Formula  System  Functional  Remark  Dopant segregation energy from the center of the film (negative when segregation is favored) [eV per Ti]
Pca2_1 Hf₀.₅Zr₀.₅O₂ (010) slab in vacuum (6 cation layers)  polar axis c, Hf and Zr in alternate planes, 2×1 cell, bare, doped with 1 Ti for Hf per 53 Å² cell, dopants in the second cation layer  LDA on r²SCAN+rVV10 geometries  the same calculation in r2SCAN+rVV10 missed its lab check  -0.456